w-AlN, germanium atom occupying an aluminum lattice site neighboring a germanium atom occupying an aluminum lattice site (Ge$_{Al}$–Ge$_{Al}$), charge +1, spin 1/2, about Cs symmetry, nucleus: N with 3 Al at 1.87 to 1.91 Å and 1 Ge at 1.96 Å, 1.96 Å from the atom with the most spin | PBEsol on HSE06 geometries (remark: this charge is never the stable one) | ¹⁴N Fermi contact hyperfine constant: 59.3 MHz | axial part b of the ¹⁴N hyperfine interaction (A∥ = a$_{iso}$ + 2b): 5.22 MHz | ¹⁴N nuclear quadrupole coupling constant: 1.56 MHz | integrated spin magnetization in the atom's Voronoi volume: 0.120 electrons
La/P co-substituted Pca2₁ HfO$_{2}$ (La on 6.25% of cation sites, P on 6.25% of cation sites), stress-free, one quasi-random Hf28La2P2O64 cell | r2SCAN+rVV10 (remark: not checked against measurements; the polar phase is strongly distorted) | cell parameter a: 5.278 angstrom | b-axis lattice constant: 5.078 angstrom | c lattice parameter: 5.120 angstrom
Br/Si(100)-(2×1) (two Br per dimer, one on each atom), one impact of a neutral 25 eV F atom, incident along the normal, on a line that passes 0.93 Å from Br 2.1 Å above the top and 0.70 Å from Si at the top, slab at 0 K | r2SCAN molecular dynamics (remark: one trajectory, not a mean) | maximum depth d$_{max}$ of F below the topmost host atom (negative above it): 0.15 angstrom | distance of closest approach between the projectile and any Br atom: 1.27 angstrom | distance of closest approach between the projectile and any Si atom: 1.12 angstrom | maximum recoil energy of any Si target atom: 14.52 eV | maximum recoil energy of any Br target atom: 5.00 eV
Sc(Me-amd)Cp2 adsorbed on Al/Sc-terminated Al3Sc(111) precovered with 2.0 Me-amd per nm², 2.03 nm² cell, Me-amd: N,N'-dimethylacetamidinate | optB88-vdW//rev-vdW-DF2 (remark: the same calculation in rev-vdW-DF2 missed its lab check on clean surfaces) | E$_{ads}$ (negative if bound): -1.10 eV
bare InAs(110), Cl atom (in ClMoO2; bonded to Mo) of the adsorbed product of the step MoO2Cl2 → MoO2Cl* + Cl*, coverage 0.64 per nm² | r2SCAN ΔSCF on r2SCAN+rVV10 geometries (remark: its lab check passed, but had no case like this; the product may have lower forms; less sure, as electrons probably drifted into a level that the hole pulls down) | BE(Cl 2p3/2) relative to E$_{vac}$ of the surface prior to adsorption (single-line experimental calibration): 204.15 eV
an adatom of Cr on free-standing monolayer 1T-HfS2 | rev-vdW-DF2 (remark: depends on the cell's size; such values missed their lab check) | trap level E$_{t}$ − E$_{v}$ (2-/-): 1.66 eV | trap depth E$_{c}$ − E$_{t}$ (2-/-): -0.44 eV | ε(-1/-2) vs. vacuum: -4.86 eV
CoCl2(10-14) with one added CoCl2 unit, ligand transfer Cl* + Hhfac → hfac* + HCl, which hands hfac to the added Co atom (originally bonded to 4 Cl), 1.49 nm² cell | r2SCAN+rVV10 | new O–Co bond length in the product: 1.94 angstrom
amorphous gallium-zinc oxide (1:5 Ga:Zn), Zn atom (bonded to 4 O; to 5 O without the defect; 2.44 Å from the defect) at an O vacancy (charge +2; the missing O was bonded to 4 Zn; nearest metals Zn at 1.9 Å, Zn at 2.0 Å, Zn at 2.3 Å, Zn at 2.4 Å and Ga at 2.9 Å) | DFT-r2SCAN (remark: such values missed their lab check; a learned potential made the glass) | electric quadrupole interaction constant C_Q(⁶⁷Zn): 17.6 MHz | asymmetry parameter η of the electric field gradient tensor: 0.33